- TaAu4 (space group I4/m): PET-OMat-S (machine-learned potential) formation energy 0.0 eV per atom
- KSrTlCl6 (space group P312): DFT-PBEsol formation energy -1.6 eV per atom
- rhombohedral Ca1 Ir1 La2 (space group R-3m): r²SCAN+rVV10 (remark: doubtful: it includes the strain energy of another functional's geometry) formation energy -0.5 eV per atom
- tetragonal C3 Ge2 Si5 (space group I-4m2): hybrid DFT (HSE06) formation energy 0.2 eV per atom
- Sr4Zn (space group I4/mmm): MS-PBEl (remark: doubtful: it includes the strain energy of another functional's geometry) formation energy 0.0 eV per atom
- YSc4InN6 (space group Pmmm): DFT-PBEsol formation energy -1.6 eV per atom
- tetragonal Cu1 Ir2 Ta1 (space group I4/mmm): DFT-PBEsol formation energy -0.4 eV per atom
- tetragonal Ga2 Nb1 Ti1 (space group P4/mmm): AM05 formation energy -0.4 eV per atom
- tetragonal Ag1 Ga1 Pd2 (space group I4/mmm): RPA@r²SCAN formation energy -0.4 eV per atom
- monoclinic Br1 O2 Pb1 Sb1 (space group P2<sub>1</sub>/m): DFT-PBEsol formation energy -1.3 eV per atom
- orthorhombic ordered Si<sub>0.5</sub>Ge<sub>0.5</sub>Cl<sub>2</sub> (space group Pmn2<sub>1</sub>): r²SCAN+D3(BJ) formation energy -1.0 eV per atom
- monoclinic F1 O3 Se1 Tl1 (space group P2<sub>1</sub>/m): DFT (LDA) (remark: doubtful: it includes the strain energy of another functional's geometry) formation energy -1.2 eV per atom
- trigonal ordered In<sub>0.25</sub>Ga<sub>0.625</sub>Al<sub>0.125</sub>P (space group P3m1): DFT (LDA) (remark: doubtful: it includes the strain energy of another functional's geometry) formation energy -0.3 eV per atom
- trigonal Cd1 F6 Rh1 Tl1 (space group P312): PET-MAD-S 1.6 (machine-learned potential) formation energy -2.1 eV per atom
- tetragonal Ba3 La1 (space group P4/mmm): DFT (LDA) formation energy 0.1 eV per atom
- orthorhombic ordered Sr<sub>0.5</sub>Ca<sub>0.5</sub>AuAs (space group Imm2): r²SCAN+D3(BJ)-ATM formation energy -1.0 eV per atom